The reaction [C5H7O2]* + HfI4 → I* + [C5H7O2]HfI3 at a full inhibitor layer of acetylacetone (enol) (bound by Hacac + NH2* → C5H7O2* + NH3; 3.4 per nm²), less one molecule per cell, on a-Si3N4 slab terminated by NH2 (4.3 nm⁻²) and NH (4.3 nm⁻²) (1.16 nm² supercell) was studied in r²SCAN+rVV10 (remark: one patch of a glass that a learned potential made; the slab has a lower form), where its Bader charge of the reacting Si atom at the transition state equals 3.01 e, its Bader charge of the reacting O atom at the transition state equals -1.27 e, its Bader charge of the reacting Hf atom at the transition state equals 2.28 e and its Bader charge of the reacting I atom at the transition state equals -0.55 e.

The reaction OH* + BuPO3H2 → O2P(OH)Bu* + H2O (BuPO3H2 = butylphosphonic acid) on a-SiO2 (4.1 OH/nm²) (1.45 nm² supercell) was studied in r²SCAN+rVV10 (remark: one patch of a glass that a learned potential made; the slab has a lower form), where its Bader charge of the reacting Si atom at the transition state equals 3.36 e and its Bader charge of the reacting H atom at the transition state equals 0.66 e.